Simulation summary

| formula | case | theory | remark | mean Bader charge on H2O coordinated to 1 cation on the lower-vacuum-level side [e] |
|---|---|---|---|---|
| a free-standing (11-20) film of 8 cation layers cut from hexagonal (P-3m1) La2O3 | indexed on a 3.9 × 3.9 × 6.1 Å cell, with 4 H2O taken up on each face per 41 Å² cell | r2SCAN+rVV10 | not checked against measurements; some molecules are loosely bound and turn easily; sensitive to the arrangement of H | -0.04 |